Simulation summary

Si dangling bond (backed by three O) with added F near the interface of SiO2 on Si0.75Ge0.25(001) strained to Si, 3.6 Å into the amorphous SiO2 from interface 2; DFT (r2SCAN) (remark: one site in one model; shallow levels aren't counted; a lower structure may be missing); stable charge across the gap of Si0.75Ge0.25: 0.00 e
interstitial Ge near the interface of HfO2/SiO2 on Si0.75Ge0.25(001) strained to Si, 1.4 Å into the amorphous SiO2 from interface 4, the lower (001) face of Si0.75Ge0.25 against SiO2, bonded to 3 O at charge +2, bonded to 1 H + 1 O + 2 Si at charge 0; hybrid DFT (HSE06) (remark: one site in one model; shallow levels aren't counted; the defect moves or rebonds away from this site); stable charge across the gap of Si0.75Ge0.25: 0.00 e